HfO2 in Pca21, Al on Hf's site, net spin 1 μB at charge 0 and 0 μB at charge -1 by HSE06 hybrid DFT (remark: the same atoms are lower as another defect; such energies were too low in their lab check) -> Eem for electron capture at q = 0 (vertical, if radiative) 3.56 eV, E_abs for hole photoemission to the valence band from q = 0 (vertical) 2.53 eV
Mo3Al in Pm-3n, dissolved Ge, rich limits set by the pure elements or spontaneous vacancies, ignoring other compounds by r2SCAN meta-GGA (remark: this method missed its lab check; this route is in doubt) -> activation energy for Mo-vacancy-mediated diffusion at equilibrium under Mo-rich conditions, referenced to the most stable site 7.43 eV, activation energy for Mo-vacancy-mediated diffusion at equilibrium under Al-rich conditions, referenced to the most stable site 5.72 eV
single gold atom on the (100) face of niobium by r2SCAN+rVV10 (remark: this method missed its lab check on metal adatoms) -> Ead, free-atom reference (negative for exothermic adsorption) -4.698 eV
the aqueous cleavage of the Si-Si bond of Si(SiH3)F2-SiH3 (a cluster model of silicon) by OH⁻, no further explicit waters, etchant at 1 mol/L, associative path by ωB97M-V/SMD//B3LYP-D4 (remark: this method missed its lab check; the change with temperature is unreliable; with so few waters the barrier may be far off) -> effective activation Gibbs energy at 80 °C (maximum rise above the lowest preceding minimum, reactants included) 34.2 kJ/mol, common logarithm of the transition-state theory (TST) rate per bond per second in 1 molar etchant at 80 °C 7.8
Si0.5Ge0.5(100)(2×1) surface with one chlorine atom bonded to each end of every dimer, Mg atom (in C5H5Mg; bonded to 5 C, and to 2 Cl of the surface) of reacted MgCp2 (turned into C10H10ClMg (with Cl from the slab, on Cl and Si)), at a coverage of 0.82/nm² by r2SCAN+rVV10 (remark: one random arrangement of the alloy; other products may be lower) -> shortest Mg-C bond distance 2.34 Å, Mg-C bond length (max) 2.35 Å, shortest Mg–Cl_surf bond distance 2.29 Å, max. Mg-Cl bond length (adsorbate-substrate) 2.58 Å, vertical position with respect to the top non-H surface atom prior to adsorption 1.8 Å
atomic boron (one atom) on freestanding 1L 1H-WS2 with one vacancy in the top S sublayer, site reached on approach from above by r2SCAN+rVV10 -> harmonic frequency of the adsorbate's highest mode (frozen substrate) 590 1/cm, frozen-sheet ν̃_harm of the 2nd highest guest mode 525 1/cm, ω_harm of the guest (3rd highest mode, frozen sheet) 494 1/cm
adsorbate-free RuO2(110), ordered monolayer of the phosphonic acid C6H7O3P (R-PO(OH)2 → RPO3H* + H*, R = phenyl, H* on a surface anion) by r2SCAN+rVV10 on rev-vdW-DF2 geometries (remark: not checked against measurements; r2SCAN+rVV10's magnetism here may be an artefact; a small difference, which magnifies errors; at one density or more, without spin, though the layer may be magnetic) -> differential reaction energy per molecule from 2.55 to 3.40 molecules/nm² (negative = favorable) -2.1 eV
hexagonal La2O3 in P-3m1, Cr on La's site, charge 0, spin 3/2, about Cs symmetry, nucleus: La with 7 O at 2.36 to 2.80 Å, 3.97 Å from the atom with the most spin, mean of 2 alike by PBEsol on HSE06 geometries -> spin density integrated over the atom's Voronoi cell 0.010 electrons
amorphous indium-gallium oxide (1:5 In:Ga), O atom (neighbours Ga at 1.83 Å (which has 4 O), Ga at 1.95 Å (5 O), In at 2.07 Å (4 O); 2.74 Å from the defect) at an O vacancy (charge +2; the missing O was bonded to 1 In and 2 Ga; nearest metals Ga at 2.2 Å, Ga at 2.4 Å, Ga at 2.8 Å, Ga at 2.8 Å and In at 2.9 Å), 1 eV broadening, energies calibrated against the measured ZnO peak by LAK with a full core hole on r2SCAN geometries (remark: not checked against measurements; a learned potential made the glass) -> σ_peak (O K-edge absorption, 1st of 5 peaks) 0.94 Mb, O K-edge XANES peak height (absolute cross section, 2nd of 5 peaks) 0.99 Mb, O K-edge XANES intensity at the top of peak 3 of 5 (as a cross section) 0.69 Mb, oxygen K-edge X-ray absorption cross section at peak 4 of 5 0.40 Mb, oxygen K-edge X-ray absorption cross section at peak 5 of 5 0.47 Mb
CpRu(CO)2Et + BCl3 → CpRu(CO)2Cl + BCl2CH2CH3 exchange in the gas phase by transition-state theory with Eckart tunneling on PW6B95-D3(BJ)//ωB97X-D3(BJ) (remark: not checked against measurements) -> base-10 logarithm of the limiting high-pressure rate constant k∞ in cm³ molecule⁻¹ s⁻¹ at 100 °C -20.7, base-10 logarithm of the limiting high-pressure rate constant k∞ in cm³ molecule⁻¹ s⁻¹ at 200 °C -19.6, base-10 logarithm of the limiting high-pressure rate constant k∞ in cm³ molecule⁻¹ s⁻¹ at 300 °C -18.8, base-10 logarithm of the limiting high-pressure rate constant k∞ in cm³ molecule⁻¹ s⁻¹ at 400 °C -18.3
antipolar orthorhombic (Pbca) HfO2 with La on 12.5% of the cation sites and compensating vacancies on 3.12% of the O sites, with the dopants clustered on neighbouring sites, supercell of Hf28La4O62, σij = 0 for all components by r2SCAN+rVV10 -> ECN of La 6.6, average bond length lav of La 2.399 Å, ECN of Hf 6.5, average bond length lav of Hf 2.127 Å, ECN of O 3.2, average bond length lav of O 2.139 Å
Hf:MgZnO2 (Pmc2₁) at [Hf] = 6.6×10²⁰ cm⁻³, i.e. 3.12% of the Zn sites, chemically ordered alloy, periodic neutral impurities, r2SCAN lattice of the undoped host, spin-orbit coupling neglected by r2SCAN meta-GGA (remark: not checked against measurements; one dopant per cell can't show mixed charge states) -> number of free charge carriers in the host bands per impurity atom 0.00
4H-SiC in P6_3mc, No. 186, Pt replacing Si (Pt(Si)), 4H polytype, charge -1, spin 3/2, on the hexagonal site of Si, about C3v symmetry, nucleus: Si with 4 C at 1.87 to 1.89 Å, 6.19 Å from the atom with the most spin, mean of 3 alike by HSE06 hybrid DFT (remark: the isotropic part lacks core polarization) -> ²⁹Si HFC Axx (principal value of smallest magnitude) -2.15 MHz, ²⁹Si A-tensor principal component of second-largest magnitude -2.17 MHz, largest-magnitude principal value of the ²⁹Si hyperfine tensor -2.69 MHz
Hacac adsorbed on Al/Cu-terminated η2-CuAl(001) (axes b < c < a), Hacac: acetylacetone (enol) by rev-vdW-DF2 (remark: this method missed its lab check) -> adsorbate binding energy (negative = attractive) -2.40 eV, formation energy referenced to gas-phase CH4, H2O and H2 2.90 eV
interstitial O near the interface of orthorhombic Hf0.5Zr0.5O2(100) on amorphous SiO2, 4.4 Å into the amorphous SiO2 from interface 1, bonded to 2 Si at charge 0, bonded to 2 Si at charge -2 by HSE06 hybrid DFT (remark: one site in one model; the defect moves or rebonds away from this site) -> net magnetic moment (spin only) in charge state -1 1 Bohr magnetons, shortest bond length of the O atom, to Si, charge state -1 1.564 Å, partial charge of the oxygen atom from intrinsic atomic orbitals, charge state -1 -0.93 e, Hirshfeld spin population of the most spin-polarized atom, O, charge state -1 0.87 Bohr magnetons
second transition structure along the aqueous reaction pathway for F⁻-mediated W–O scission in WO3 modeled as a WO2(OH)-OWO2OH cluster, 4 further explicit waters, etchant at 1 mol/L, a path on which the metal first binds the new group; at this point: H transfer by B3LYP-D4/C-PCM -> r(W–O_leaving) 2.263 Å, imaginary frequency magnitude 471 1/cm
pristine GaAs (110) facet, surface As atom (bonded to 3 Ga, and to Ga of the adsorbate; 0.2 Å below the adsorbate-free surface's top heavy atom; one of 2 alike) beside reacted GaEt3 (split into C4H10Ga (on As) and C2H5 (on Ga)), at a coverage of 0.74/nm² by r2SCAN ΔSCF on r2SCAN+rVV10 geometries (remark: its lab check passed, but had no case like this; its calibration, in a metal, may not carry over; other products may be lower) -> As 3d5/2 BE (vs. E_vac of the adsorbate-free surface, one-point calibration to experiment) 45.67 eV
Ge(100)(2×1) with 0.5 ML OH and 0.5 ML H paired on each dimer, with OH confined to one side of the row, surface Ge atom (bonded to 2 O and 3 Ge; 1.6 Å below the adsorbate-free surface's top heavy atom) beside reacted InMe3 (split into C2H6In (on O) and CH3 (on Ge)), at a coverage of 0.78/nm² by HSE06 ΔSCF on r2SCAN+rVV10 geometries (remark: its lab check passed, but had no case like this; a 3p hole stands in for the 3d one; other products may be lower) -> Ge 3d5/2 BE (vs. E_vac of the adsorbate-free surface, one-point calibration to experiment) 34.76 eV, ΔEB(Ge 3d5/2) relative to the substrate line 0.80 eV
Si, substitutional In adjacent to substitutional Pt (In(Si)–Pt(Si)), total magnetization (μB): 0 for q = +1, 1 for q = 0 by r2SCAN meta-GGA (remark: such energies were too low in their lab check) -> Eem for electron capture at q = +1 (vertical, if radiative) 0.42 eV, vertical defect-to-conduction-band transition energy, initial charge 0 0.61 eV, classical (Franck-Condon) emission energy for radiative hole capture at charge 0 0.16 eV, E_abs for hole photoemission to the valence band from q = +1 (vertical) 0.35 eV
amorphous In-Ga oxide (In:Ga = 1:1), O atom (bonded to 3 In and 1 Ga; 3.29 Å from the defect) at interstitial H (charge -1; as H on metal; nearest metals Ga at 1.7 Å, Ga at 2.0 Å, In at 3.1 Å, In at 3.1 Å and In at 3.3 Å) by HSE06 on r2SCAN geometries (remark: such values missed their lab check; a learned potential made the glass; usually not the lowest form at this charge) -> ¹⁷O QCC (C_Q) 1.75 MHz
h-BN in P6_3/mmc, No. 194, O replacing N adjacent to a vacant B site (O(N)–Va(B)), at the experimental lattice constants, -1 charge state, C_2v symmetry by RPBE -> mean O–B distance (defect O to 2 B neighbours) 1.375 Å
the reaction Al(N(CH3)2)2F* → Al(N(CH3)2)2* + F* on Al-terminated D023-ZrAl3(110) by optB88-vdW//rev-vdW-DF2 (remark: the same calculation in rev-vdW-DF2 missed its lab check) -> Ea from the adsorbed reactant 0.58 eV, transition-state energy relative to the gas-phase reactant -2.53 eV
P-substituted 2H-WSe2 (P63/mmc, 1% of Se replaced, N_P = 3.2×10²⁰ cm⁻³), neutral dopants periodically arranged in the layered bulk, cell fixed to the undoped r2SCAN+rVV10 one, spin-orbit interaction omitted by LAK on r2SCAN+rVV10 geometries (remark: not checked against measurements) -> energy of the conduction valley at 0.25 along K→H above the CBM, undoped host 0.260 eV, change upon doping in the energy offset from the CBM of the conduction valley at fractional position 0.25 on the path from K to H -0.005 eV, undoped-host depth of the valence-band extremum at K below the valence-band edge 0.223 eV, variation with doping of the valence-band valley depth at K below the VB maximum 0.029 eV
AlN(10-10) with 1 ML OH atop surface Al and 1 ML H atop surface N (one per site), band of the rock of CH3 bonded to N (the 2nd highest in wavenumber of 3 such; 3 modes per cell) at the reacting site after the step O-H* + Hf(NMe2)4 → O-Hf(NMe2)3* + HNMe2, A_cell = 0.9 nm² by DFT (PBEsol) (remark: not checked against measurements; the product may have lower forms) -> IR intensity per cell with the field normal to the surface 3.1 km/mol